r²SCAN run on rhombohedral La2NSe [R3m, No. 160] finished: interband part of Im ε(ω) at a photon energy of 3 eV = 3.3, interband part of Im ε(ω) at a photon energy of 5 eV = 8.7
r²SCAN run on hexagonal RhIr2Zn3Ga3 [P-62m, No. 189] finished: interband part of Im ε(ω) at a photon energy of 0.5 eV = 70, interband part of Im ε(ω) at a photon energy of 0.75 eV = 28, interband part of Im ε(ω) at a photon energy of 1 eV = 31, interband part of Im ε(ω) at a photon energy of 1.25 eV = 28, interband part of Im ε(ω) at a photon energy of 1.5 eV = 17, interband part of Im ε(ω) at a photon energy of 2 eV = 12
r²SCAN run on monoclinic Cu3Au8 [C2/m, No. 12] finished: interband part of Im ε(ω) at a photon energy of 0.5 eV = 56, interband part of Im ε(ω) at a photon energy of 0.75 eV = 22, interband part of Im ε(ω) at a photon energy of 1 eV = 7.8, interband part of Im ε(ω) at a photon energy of 1.25 eV = 4.1, interband part of Im ε(ω) at a photon energy of 1.5 eV = 2.5, interband part of Im ε(ω) at a photon energy of 2 eV = 6.4
r²SCAN run on hexagonal Hf3Rh2CuZn3 [P-62m, No. 189] finished: interband part of Im ε(ω) at a photon energy of 0.5 eV = 116, interband part of Im ε(ω) at a photon energy of 0.75 eV = 66, interband part of Im ε(ω) at a photon energy of 1 eV = 39, interband part of Im ε(ω) at a photon energy of 1.25 eV = 27, interband part of Im ε(ω) at a photon energy of 1.5 eV = 22, interband part of Im ε(ω) at a photon energy of 2 eV = 18